Task: estimate the GGA-PBE result for W2MoSi6 (C2/m) ([001] axis strained uniaxially by +2.4%).
Answer: a-axis lattice constant 8.509 Å, lattice parameter b 3.209 Å, lattice parameter c 9.910 Å, calculated density 8.419 g/cc, mean nearest-neighbour distance 2.600 Å and shortest center-to-vertex distance in the W coordination polyhedron 2.627 Å

When unstrained TiO2 (phase not stated) is measured, the band gap is 3.0 eV (bulk).
Q: What does HSE give for TiO2 (P6422) ((0001) biaxial strain, ε = -3%)?
A: The computed energy gap is 5.10 eV.

Q: What does GFN1-xTB (tight binding) give for WZ AlAs ((10-10) biaxial strain, ε = -1%)?
A: The lowest optical phonon frequency at Γ (imaginary shown as negative) is 32.29 1/cm.

Q: What does r²SCAN give for Tl6Sb5Bi (P-4m2) (remark: doubtful)?
A: The N(E) within ~0.4 eV of EF is 0.153 states/eV per atom.

Task: estimate the MEAM (force field) result for 4H-SiC ((0001) biaxial strain, ε = +1.5%).
Answer: elastic strain energy 9.136 meV atom⁻¹ and mean in-plane stress (negative in compression) 9.239 GPa

Q: What does MACE-MPA-0 (machine-learned potential) give for AgZn (R-3m) (remark: doubtful)?
A: The structural energy difference relative to the P4/mmm form is 8.50 meV atom⁻¹.

Q: What does GGA-PBEsol give for a sheet of InSbTe3 (remark: doubtful)?
A: The ionisation energy is 4.84 eV.

Task: estimate the GGA-PBE result for TaNb2WC2 (P3m1) (P3m1 chemical order, 40% hetero-pairs).
Answer: volume 13.7 Å^3/atom